DFT results

## ordered Mg0.5Hg0.5Se(010) in Cm, 10.7 Å thin film
HSE06 results
average nearest-neighbour interatomic distance: 2.563 angstrom
film thickness t from the outermost nuclear positions: 9.059 angstrom
smallest interatomic separation: 2.504 angstrom

## In2Ga2P3As in Cm, (010) surface, 6.0 Å film
HSE06 results
average nearest-neighbour interatomic distance: 2.400 angstrom
film thickness t from the outermost nuclear positions: 4.530 angstrom
smallest interatomic separation: 2.304 angstrom

## NbRhNi2 in Pmmn, (001) surface, 9.2 Å film
r²SCAN results
average nearest-neighbour interatomic distance: 2.551 angstrom
film thickness t from the outermost nuclear positions: 7.416 angstrom
smallest interatomic separation: 2.518 angstrom

## MgZr2(10-11) in C2/m, 13.7 Å thin film
r²SCAN results
average nearest-neighbour interatomic distance: 3.077 angstrom
film thickness t from the outermost nuclear positions: 11.84 angstrom
smallest interatomic separation: 2.994 angstrom

## Ir3CoSi2(110) in Pmc2_1, 6.9 Å thin film
PBEsol results
average nearest-neighbour interatomic distance: 2.355 angstrom
film thickness t from the outermost nuclear positions: 5.685 angstrom
smallest interatomic separation: 2.310 angstrom

## LaFeSi2 in R-3m, (11-20) surface, 3.9 Å film
PBEsol results
average nearest-neighbour interatomic distance: 2.507 angstrom
film thickness t from the outermost nuclear positions: 2.020 angstrom
smallest interatomic separation: 2.313 angstrom

## IrPt(100) in P4/nmm, 8.2 Å thin film
r²SCAN results
average nearest-neighbour interatomic distance: 2.632 angstrom
film thickness t from the outermost nuclear positions: 6.687 angstrom
smallest interatomic separation: 2.578 angstrom

## HgZn2S2Se(11-20) in R3m, 9.8 Å thin film
HSE06 results
average nearest-neighbour interatomic distance: 2.375 angstrom
film thickness t from the outermost nuclear positions: 9.003 angstrom
smallest interatomic separation: 2.259 angstrom

## Sc2HfPd3Ge3(010) in Amm2, 17.4 Å thin film
r²SCAN results
average nearest-neighbour interatomic distance: 2.631 angstrom
film thickness t from the outermost nuclear positions: 16.26 angstrom
smallest interatomic separation: 2.522 angstrom

## TaV2Ru in F-43m, (110) surface, 8.6 Å film
r²SCAN results
average nearest-neighbour interatomic distance: 2.549 angstrom
film thickness t from the outermost nuclear positions: 6.551 angstrom
smallest interatomic separation: 2.483 angstrom

## ordered In0.75Al0.25As(11-20) in P3m1, 4.2 Å thin film
HSE06 results
average nearest-neighbour interatomic distance: 2.518 angstrom
film thickness t from the outermost nuclear positions: 2.742 angstrom
smallest interatomic separation: 2.404 angstrom

## Sc2HfIn3(110) in P4/mmm, 4.5 Å thin film
r²SCAN results
average nearest-neighbour interatomic distance: 3.068 angstrom
film thickness t from the outermost nuclear positions: 2.393 angstrom
smallest interatomic separation: 3.014 angstrom

## ordered Cd0.2Hg0.8S0.2Se0.8(100) in I-4m2, 6.4 Å thin film
r²SCAN results
average nearest-neighbour interatomic distance: 2.591 angstrom
film thickness t from the outermost nuclear positions: 4.754 angstrom
smallest interatomic separation: 2.504 angstrom

## SrCaHgP2(110) in Cmc2_1, 12.3 Å thin film
HSE06 results
average nearest-neighbour interatomic distance: 2.705 angstrom
film thickness t from the outermost nuclear positions: 11.61 angstrom
smallest interatomic separation: 2.498 angstrom

## VPd2Zn(110) in P4/mmm, 3.9 Å thin film
r²SCAN results
average nearest-neighbour interatomic distance: 2.538 angstrom
film thickness t from the outermost nuclear positions: 2.030 angstrom
smallest interatomic separation: 2.415 angstrom

## TiSi2C3(11-20) in P3m1, 9.4 Å thin film
r²SCAN results
average nearest-neighbour interatomic distance: 1.867 angstrom
film thickness t from the outermost nuclear positions: 8.239 angstrom
smallest interatomic separation: 1.792 angstrom

## SrPtAuAl5 in Imm2, (100) surface, 8.2 Å film
r²SCAN results
average nearest-neighbour interatomic distance: 2.593 angstrom
film thickness t from the outermost nuclear positions: 6.293 angstrom
smallest interatomic separation: 2.389 angstrom

## ordered Mg0.5Cd0.5S0.75Te0.25(11-20) in R3m, 10.5 Å thin film
HSE06 results
average nearest-neighbour interatomic distance: 2.488 angstrom
film thickness t from the outermost nuclear positions: 9.531 angstrom
smallest interatomic separation: 2.373 angstrom

## Ta3W3Mo2(100) in Immm, 8.0 Å thin film
r²SCAN results
average nearest-neighbour interatomic distance: 2.608 angstrom
film thickness t from the outermost nuclear positions: 6.288 angstrom
smallest interatomic separation: 2.447 angstrom

## InCu3Au4Sn4(100) in C2/m, 19.9 Å thin film
r²SCAN results
average nearest-neighbour interatomic distance: 2.707 angstrom
film thickness t from the outermost nuclear positions: 18.03 angstrom
smallest interatomic separation: 2.574 angstrom

## Ta8W in I4/mmm, (100) surface, 4.9 Å film
r²SCAN results
average nearest-neighbour interatomic distance: 2.709 angstrom
film thickness t from the outermost nuclear positions: 2.838 angstrom
smallest interatomic separation: 2.694 angstrom

## Co3Ga2Al(110) in P4/mmm, 4.0 Å thin film
r²SCAN results
average nearest-neighbour interatomic distance: 2.455 angstrom
film thickness t from the outermost nuclear positions: 2.448 angstrom
smallest interatomic separation: 2.448 angstrom

## V2GaC(11-20) in R3m, 8.7 Å thin film
PBEsol results
average nearest-neighbour interatomic distance: 2.119 angstrom
film thickness t from the outermost nuclear positions: 7.376 angstrom
smallest interatomic separation: 1.879 angstrom

## ordered In0.2Al0.8As0.6Sb0.4(100) in C2, 4.7 Å thin film
HSE06 results
average nearest-neighbour interatomic distance: 2.667 angstrom
film thickness t from the outermost nuclear positions: 4.027 angstrom
smallest interatomic separation: 2.604 angstrom